Compound; Case; Method; Remark; Outward kinetic energy left to the HfF2O once it has escaped (estimated after a recoil of 22.4 eV) [eV]; Outward kinetic energy left to the HfF2O once it has escaped (estimated after a recoil of 29.37 eV) [eV]
amorphous HfO2 with 2 F substituted for each O at 10.0 per nm², from the bare surface; recoil ejection of HfF from the surface, kick along the outward surface normal applied to HfF as a unit, bridging ligands included, 5 Hf-O, 2 Hf-F and 1 F-Hf surface bonds, Hf 3.97 Å beneath the topmost atom, 1.19 nm² supercell, T = 0 K; r2SCAN molecular dynamics; "not checked against measurements; a learned potential made the glass"; 2.61; 8.10